At the PET-OMat-S (machine-learned potential) level, the (110) surface of Hf3ZrCo2 (Pmc21) (7.6 Å film) shows a surface energy of 1.83 J/m².
According to r2SCAN, TiVGe(101) surface (P4/nmm) (thickness t = 9.5 Å) has a surface energy of 2.78 J/m².
According to PBEsol, Hf2GaN(11-20) surface (R3m) (thickness t = 7.9 Å) has a surface energy of 2.18 J/m².
According to rev-vdW-DF2, the (101) surface of rutile WO2 (P42/mnm) (4.7 Å film) (remark: doubtful: it includes the strain energy of another functional's geometry) has a surface energy of 1.51 J/m².
According to HSE06, Ti6ZnAs2(10-10) surface (P-62m) (thickness t = 17.8 Å) (remark: doubtful: it includes the strain energy of another functional's geometry) has a surface energy of 2.11 J/m².
At the MACE-MPA-0 (machine-learned potential) level, Au3InSb2(110) surface (I4/mmm) (thickness t = 5.6 Å) shows a surface energy of 0.36 J/m².
According to r2SCAN+rVV10, SrSbO2Cl(010) surface (P21/m) (thickness t = 4.2 Å) has a surface energy of 0.52 J/m².
According to r2SCAN, MgLaAgIn(110) surface (F-43m) (thickness t = 5.1 Å) has a surface energy of 0.83 J/m².
According to PBEsol, RhPd(11-20) surface (P3m1) (thickness t = 6.8 Å) has a surface energy of 2.32 J/m².
According to PET-MAD-S 1.6 (machine-learned potential), Ti5In(010) surface (Cmmm) (thickness t = 12.5 Å) has a surface energy of 2.27 J/m².
According to r2SCAN, Y2IrNi(100) surface (P21/m) (thickness t = 15.6 Å) has a surface energy of 1.00 J/m².
According to PBEsol, FeCoPt2(010) surface (Cm) (thickness t = 6.7 Å) has a surface energy of 2.40 J/m².
At the HISS+SOC level, the (100) surface of CsRb4Br5 (I4/mmm) (9.8 Å film) (remark: doubtful: it includes the strain energy of another functional's geometry) shows a surface energy of 0.19 J/m².
According to r2SCAN+SOC, Y2Sb(100) surface (P4/nmm) (thickness t = 11.0 Å) (remark: doubtful: it includes the strain energy of another functional's geometry) has a surface energy of 1.02 J/m².
At the LDA level, Ca5Mg(110) surface (P4/mmm) (thickness t = 5.6 Å) shows a surface energy of 0.55 J/m².
At the PET-OMat-S (machine-learned potential) level, AgH3NBr(010) surface (P21/m) (thickness t = 11.8 Å) shows a surface energy of 0.07 J/m².